Measurements on IrSbTe (P213) find a density of 11.2 g/cm³ (pyrite type, 298 K, ordered, X-ray density). Calculations on IrSbTe [No. 198] with r2SCAN meta-GGA yield a density of 10.94 g/cm^3, an E_hull (compound itself excluded from the hull) of -91 meV/atom and an atomization energy per atom of 4.46 eV per atom.

Calculations on PdGa2S4 [No. 14] with r2SCAN+rVV10 yield a density of 4.25 g/cm^3, an E_hull (compound itself excluded from the hull) of 27 meV/atom and an atomization energy per atom of 3.95 eV per atom.